First-principles data

HSE gives vanadium (V, which isn't a vacancy) on Si's site next to a vacancy of C in 4H-SiC (P63mc) (on the hexagonal site of C and the hexagonal site of Si, net spin 1 μB at charge 0 and 0 μB at charge -1) (remark: the spin is unsure) an acceptor level (0/-) above E_v of 1.69 eV and an acceptor level (0/-) below E_c of 1.45 eV.
PBEsol ΔSCF on r2SCAN+rVV10 geometries predicts that a C atom (in C8H24HfN4; bonded to 3 H and N; C-N 1.45 Å; one of 6 alike) of reacted Hf(NMe2)4 (turned into C8H24ClHfN4 (with Cl from the slab, on Ge)) on Ge(100)-(2×1), with one Cl on each dimer atom (coverage 0.78 per nm²) (remark: its lab check passed, but had no case like this; other products may be lower) has a binding energy E_b of the carbon 1s level with respect to the vacuum level of the surface without adsorbates (calibrated to one measured line) of 290.71 eV.
PBEsol on r2SCAN geometries gives Fe migration by the vacancy mechanism in NbN (P-6m2) (on Nb's site, paired with a vacancy of Nb, rich limits set by the pure elements or spontaneous vacancies, ignoring other compounds) (remark: the same calculation in r2SCAN missed its lab check; diffusion in real samples may be far faster) an activation energy of diffusion with equilibrium vacancies, Nb-rich of 6.10 eV and an activation energy of diffusion with equilibrium vacancies, N-rich of 3.44 eV.
HSE predicts that Si_C near the nitrided SiO₂/4H-SiC(112̄0) interface (interface 2, 3.8 Å deep in SiC (4H polytype), site with Si coordination number 4) (remark: one site in one model; this method missed its lab check) has an effective U for charge state +1 of 0.49 eV.
optB86b-vdW on r2SCAN geometries gives Sn impurity in orthorhombic titanium monosilicide (Pnma) (rich limits from the elemental reference phases or the onset of spontaneous vacancy formation, neglecting secondary compound phases) (remark: not checked against measurements) a Ti-rich equilibrium activation enthalpy of interstitial diffusion, with its most stable site as the zero of energy of 7.36 eV and a Si-rich equilibrium activation enthalpy of interstitial diffusion, with its most stable site as the zero of energy of 5.82 eV.
RPBE on rescaled r2SCAN geometries gives an excess fluorine atom in a-Ta₅₀C₂₅N₂₅ (averaged over cells, 50% occupancy of the most stable site in equilibrium with ideal F₂ gas) (remark: not checked against measurements; a site's energy may be too low, if the glass itself settled; a most stable site has a host atom moved to another place, and a lower one may have been missed; the glass itself settled at a site, which makes this unsure; a learned potential made the glass) a log₁₀[p_gas(25 °C)/bar] of -99.8, a log₁₀[p_gas(100 °C)/bar] of -78.0 and a log₁₀[p_gas(400 °C)/bar] of -39.5.
rev-vdW-DF2 predicts that an ordered monolayer of the alcohol C8H18O (R-OH → RO* + ½ H2, R = octyl) on adsorbate-free RuAl(110) (remark: this kind of calculation missed its lab check; r2SCAN+rVV10's magnetism here may be an artefact) has a grafting density σ with minimum energy per molecule (σ = 3.19, 3.99 or 5.32) of 3.99 molecules/nm².
r2SCAN+rVV10 predicts that the reaction Si-H* + Si3H8 → Si-SiH2(SiH3)* + SiH4 (ligand exchange on a hydrogen-ended surface) on Si(100)-(2×1):H (one H per dimer atom) (simulation cell of area 1.18 nm²) has a ZPE correction to the activation energy relative to the adsorbed state of -0.06 eV, a zero-point energy of the transition state relative to that of the isolated reactants of -0.02 eV, a ZPE correction to E_ads (before reaction) of 0.03 eV and a zero-point contribution to the reaction energy, with reactants and products each at infinite separation of -0.01 eV.
HSE predicts that an O vacancy near the interface of GeO2 on Ge(111) (3.0 Å into the amorphous GeO2 from interface 1, at a site bonded to 2 Ge) (remark: one site in one model; not converged with the cell's size; this method missed its lab check) has an effective U for charge state +1 of -1.86 eV.
r2SCAN+rVV10 gives (001)-oriented polar orthorhombic Hf₀.₅Zr₀.₅O₂ (space group Pca2_1) between short-circuited (110)-oriented chromium electrodes (8 cation planes thick, ordered alloy, bcc Cr strained to fit the film, abrupt single-domain model, polarization counted from cubic fluorite, polarized from bottom to top, with one O moved from the film's outermost layer into the electrode at the top interface, one per 79 Å², neutral cell, planes counted from the interface that the polarization points away from) (remark: not checked against measurements; the electrode is strained by up to 5.4%) a Fermi-level density of states of cation layer 1 of 0.10 per eV per cation, a Fermi-level density of states of cation layer 2 of 0.0068 per eV per cation, a Fermi-level density of states of cation layer 3 of 0.00031 per eV per cation, a Fermi-level density of states of cation layer 4 of 2.8e-05 per eV per cation, a Fermi-level density of states of cation layer 5 of 5.5e-05 per eV per cation and a Fermi-level density of states of cation layer 6 of 0.00071 per eV per cation.
r²SCAN predicts that an O vacancy plus added SH near the interface between amorphous SiO₂ and the amorphous InGaZnO₄ beneath it (0.8 Å into the a-InGaZnO₄ from interface 1) (remark: one site in one model; the passivant doesn't stay bonded at the defect; includes a wider rearrangement of the stack; not checked against measurements) has a binding energy (positive if bound) relative to a free SH radical, charge +1 before and after of 4.60 eV.
r²SCAN gives an O atom (bonded to 4 Zn; 3.18 Å from the defect) at an O vacancy with one H 2.7 Å away (charge -1; as H on metal; the missing O was bonded to 4 Zn; the metals nearest to the vacant site are Zn at 1.6 Å, Zn at 1.7 Å, Zn at 1.7 Å, Zn at 2.8 Å and Zn at 3.1 Å) in amorphous In-Zn mixed oxide with a molar In-to-Zn ratio of 1:5 (remark: not checked against measurements; a learned potential made the glass; metals trap two of the electrons, and in HSE06 such forms are almost never as stable as charge +1; without the cell's charged background, about 0.2 eV higher per unit of positive charge; with the core hole its sign may differ) an initial-state O 1s binding energy relative to the average for oxygen in the defect-free film of 0.24 eV and an initial-state O 1s core-level binding energy shift relative to the same atom in the defect-free structure of -0.05 eV.